Simulation summary

Calculations on Mn5Si2Al (I4/mmm) with GGA-PBEsol yield a mean atomic volume of 11.1 Å³ per atom.

Calculations on Zr3HfCN3 (#123) with vdW-DF2 yield a mean atomic volume of 13.0 Å³ per atom.

With GGA-PBEsol, we obtain for the hafnium platinum oxide HfPtO4 (#65) a mean atomic volume of 11.6 Å³ per atom.

Calculations on Y5CoPd4 (P4/mmm) with GGA-PBEsol yield a mean atomic volume of 20.2 Å³ per atom.

With revTPSS, we obtain for LaScOTe2 (P4/nmm) a mean atomic volume of 25.9 Å³ per atom.

Calculations on the cobalt zirconium silicide Co2ZrSi2 (#139) (biaxially strained by +1.5% in the (100) plane) with MACE-MPA-0 (machine-learned potential) yield a mean atomic volume of 13.8 Å³ per atom.

With r2SCAN meta-GGA, we obtain for the zinc gallium tin oxide ZnGa2SnO6 (#146) (+1% [11-20] uniaxial strain) a mean atomic volume of 10.5 Å³ per atom.

With PET-OMAD-S (machine-learned potential), we obtain for PbCd4S3Se2 (#107) a mean atomic volume of 22.1 Å³ per atom.